[DFT (r2SCAN)] Ba2VN3 (space group Cmce): density = 5.51 g/cm³, energy above competing phases = -181 meV/atom, cohesive energy = 5.15 eV/atom
[DFT (PBEsol)] SnPt2Y (space group P63/mmc): density = 12.58 g/cm³, energy above competing phases = -24 meV/atom, states at Fermi level = 0.47 per eV per atom
[DFT (r2SCAN)] BiAu5K12 (space group Immm): density = 3.86 g/cm³, energy above competing phases = 32 meV/atom, cohesive energy = 1.93 eV/atom, states at Fermi level = 0.37 per eV per atom
[r²SCAN+rVV10] Pr2MoB2O9 (space group P-1): density = 5.07 g/cm³, energy above competing phases = 3 meV/atom
[r²SCAN+U+rVV10] O1-CoO2: density = 5.11 g/cm³, energy above competing phases = 201 meV/atom
[DFT (r2SCAN)] Hf4NbN4 (space group I4/m): density = 12.67 g/cm³, energy above competing phases = 49 meV/atom, cohesive energy = 7.33 eV/atom, states at Fermi level = 0.31 per eV per atom
[DFT (r2SCAN)] λ-Fe2W: density = 12.68 g/cm³, energy above competing phases = 133 meV/atom, cohesive energy = 5.63 eV/atom, states at Fermi level = 0.66 per eV per atom
[DFT (r2SCAN)] Mn6LiO12 (space group P1): density = 4.28 g/cm³, energy above competing phases = 70 meV/atom, cohesive energy = 4.89 eV/atom
[r²SCAN+rVV10] Mg2HgTe3 (space group Imm2): density = 5.17 g/cm³, energy above competing phases = 12 meV/atom, cohesive energy = 2.71 eV/atom
[r²SCAN+rVV10] In6Se3S2 (space group R-3m): density = 5.94 g/cm³, energy above competing phases = 82 meV/atom, cohesive energy = 3.27 eV/atom, states at Fermi level = 0.19 per eV per atom
[DFT (r2SCAN)] GaRu3Sc4 (space group R-3m): density = 6.84 g/cm³, energy above competing phases = 7 meV/atom, cohesive energy = 5.38 eV/atom, states at Fermi level = 0.49 per eV per atom
[DFT (r2SCAN)] Ta7RaO9 (space group P4/mmm): density = 12.34 g/cm³, energy above competing phases = 31 meV/atom, cohesive energy = 7.34 eV/atom, states at Fermi level = 0.16 per eV per atom
[DFT (r2SCAN)] Pt2TlSb3 (space group Pm): density = 10.95 g/cm³, energy above competing phases = 53 meV/atom, cohesive energy = 3.89 eV/atom, states at Fermi level = 0.46 per eV per atom
[DFT (r2SCAN)] IrFe7 (space group Im-3m): density = 9.92 g/cm³, energy above competing phases = -5 meV/atom, cohesive energy = 5.06 eV/atom
[r²SCAN+rVV10] Mg2ZnSe2S (space group Cmc21): density = 3.56 g/cm³, energy above competing phases = 46 meV/atom, cohesive energy = 3.59 eV/atom
[DFT (r2SCAN)] clinoenstatite (MgSiO3) (space group P21/c): density = 3.21 g/cm³, energy above competing phases = -7 meV/atom, cohesive energy = 6.05 eV/atom [measured: density 3.2 g/cm³ (clinoenstatite)]